At the r²SCAN level, Au₈Ni₄Ba (space group I4/mmm) shows a lattice constant a of 9.138 angstrom and a c-axis lattice parameter of 5.271 angstrom. At the r²SCAN level, a neutral Xe interstitial in Mg2TiGa (space group P4/mmm) (32-atom cell) shows a maximum host-atom displacement Δr_max of 3.073 angstrom. At the r2SCAN+rVV10 level, a neutral Zr antisite on the Ni site (site 3 of 4) in Ni₉TiZr₂ (space group P4/mmm) (48-atom cell, chemical potentials of the pure elements) shows an E_form of 2.3 eV. According to MACE-MPA-0 (machine-learned potential), Mg2Pb6Te5SSe2 (space group P1) has a mean atomic volume of 32 Å³/atom. At the r2SCAN+D3(BJ) level, silicon disulfide (SiS₂) (space group C2/c) shows a lattice constant a of 7.779 angstrom, a b-axis length of 9.575 angstrom, a c-axis lattice parameter of 5.489 angstrom, a mass density of 2.114 g/cc, a mean NN distance of 2.128 angstrom and an average distance from S to its 2 nearest neighbors of 2.128 angstrom. Experimentally, SiS2 (orthorhombic, Ibam) has a density of 2.04 g/cm³. According to HSE06, the (010) facet of iron(II) niobate (FeNb₂O₆) (space group C2/m) (film thickness 3.7 Å) has a computed bandgap of 2.5 eV. Measurements on bulk FeNb2O6 (columbite, Pbcn) find a band gap of 2.08 eV (Fe2+ to Nb5+ charge transfer). According to HSE06, the (110) surface of Mg4GaSn5 (space group P4/mmm) (9.4 Å film) has a work function φ of 4.0 eV. At the TASK level, As on the P site in Ag₂HPS₄ (space group P1) (substituted fraction x = 1/4) shows a computed width of the largest electronic gap close to EF of 1.976 eV and a computed energy separation between the highest filled and lowest empty states of 1.976 eV. At the HSE06 level, a neutral Se vacancy in a sheet of VSe2H (48-atom cell) shows a computed width of the largest electronic gap close to EF of 1.057 eV and a computed energy separation between the highest filled and lowest empty states of 1.057 eV. At the r²SCAN level, Al₅Rh₆Hf (space group C2/m) shows a lattice constant a of 4.246 angstrom, a b-axis length of 12.73 angstrom and a c-axis lattice parameter of 6.190 angstrom. According to PBEsol, Se on the N site in MoTaN (space group P4/nmm) (substituted fraction x = 1/8) has a DOS within ~0.4 eV of EF of 0.290 states/eV per atom. At the r²SCAN level, the (10-10) surface of ZrCu3 (space group P63/mmc) (9.7 Å film) shows a mean NN distance of 2.512 angstrom, a film thickness t from the outermost nuclear positions of 7.540 angstrom and a smallest interatomic separation of 2.377 angstrom. At the r²SCAN level, Nb substituting for V in VMoPtNi (space group Pmmm) (1 in 8) shows a lattice constant a of 3.633 angstrom, a b-axis length of 3.774 angstrom, a c-axis lattice parameter of 3.963 angstrom, an avg. dopant–NN distance (12 neighbors) of 2.723 angstrom and a relative change in volume per atom of 1.139 %. At the HSE06 level, the (010) surface of La2GaAl5 (space group Amm2) (16.5 Å film) (remark: doubtful: it includes the strain energy of another functional's geometry) shows a surface energy per unit area of 1.2 J/m^2. At the r²SCAN level, the (001) Pd₄BaGe₄ surface (space group I4/m) (film thickness 9.5 Å) shows a DOS within ~0.2 eV of EF of 0.576 states/eV per atom. According to MACE-MPA-0 (machine-learned potential), Sn₂Pd₄MgSr (space group R-3m) has a Hill-averaged shear modulus GH of 25.60 GPa, a Young's modulus (Voigt–Reuss–Hill average) of 66.92 GPa, a C11 of 125.2 GPa, a C12 of 66.02 GPa, a C13 of 32.85 GPa and a C33 of 59.87 GPa. At the r²SCAN level, Se on the O site in KTO (KTaO₃) (space group Pm-3m) (substituted fraction x = 1/24) shows an avg. dopant–NN distance (2 neighbors) of 2.475 angstrom and a relative change in volume per atom of 9.044 %. According to r²SCAN, the (110) surface of B2 VRu (space group Pm-3m) (16.8 Å film) has a work function φ of 4.6 eV. At the HSE06 level, the (11-20) Nb₂Ti₂C₃N surface (space group R-3m) (film thickness 4.6 Å) shows a work function φ of 3.8 eV. At the MACE-MPA-0 (machine-learned potential) level, Pt on the Au site in Au₃Co₂Hf₃ (space group P-62m) (substituted fraction x = 1/9) shows a substitution energy E_sub of -0.9 eV. According to MS-PBEl, Al substituting for Pt in PtTe (space group R-3m) (1 in 14) (remark: doubtful: it includes the strain energy of another functional's geometry) has a substitution energy E_sub of 0.4 eV. At the N12 level, the (010) ZnCd₂PbSe₄ surface (space group Cm) (film thickness 10.6 Å) shows a computed lowest direct bandgap of 1.119 eV. According to r²SCAN, vanadium on the In site in cadmium indate (CdIn₂O₄) (space group I4₁/amd) (substituted fraction x = 1/8) has a lattice constant a of 6.471 angstrom, a c-axis lattice parameter of 9.122 angstrom, an avg. dopant–NN distance (6 neighbors) of 2.046 angstrom and a relative change in volume per atom of -1.925 %. According to r2SCAN+SOC, the (100) PdSrP surface (space group I4₁md) (film thickness 10.5 Å) has a work function φ of 3.2 eV. At the r²SCAN level, the (010) AgSbSe surface (space group Pnma) (film thickness 10.7 Å) shows a mean NN distance of 2.578 angstrom, a film thickness t from the outermost nuclear positions of 8.813 angstrom and a smallest interatomic separation of 2.540 angstrom. According to r²SCAN, a neutral As vacancy (next to 3 Os and 6 Zr) in ZrOsAs (space group P31m) (27-atom cell, from the pure elements) has an E_form of 3.2 eV. At the r²SCAN level, S substituting for Sb (8-fold site) in BaSnZnSb2 (space group Cc) (1 in 12) shows a lattice constant a of 4.781 angstrom, a b-axis length of 17.74 angstrom, a c-axis lattice parameter of 7.434 angstrom, an avg. dopant–NN distance (8 neighbors) of 3.214 angstrom and a relative change in volume per atom of -0.790 %. At the PET-OMAD-S (machine-learned potential) level, AlPt₂Y (space group P6₃/mmc) shows an E_form of -1.1 eV/atom. According to SevenNet-l3i5 (machine-learned potential), CuAgCs₂Br₅Cl (space group I4mm) has a mean atomic volume of 33 Å³/atom. At the PBEsol level, Ru₂CaS₅O (space group Cm) shows a mean atomic volume of 16 Å³/atom. According to PET-OMat-S (machine-learned potential), neutral interstitial H in Ni₆CrSb (space group P4/mmm) (32-atom cell, chemical potentials of the pure elements) has an E_form of -0.1 eV. At the HSE06 level, SrGeP₂O₈ (space group C2/m) shows a computed width of the largest electronic gap close to EF of 6.450 eV and a computed energy separation between the highest filled and lowest empty states of 6.450 eV.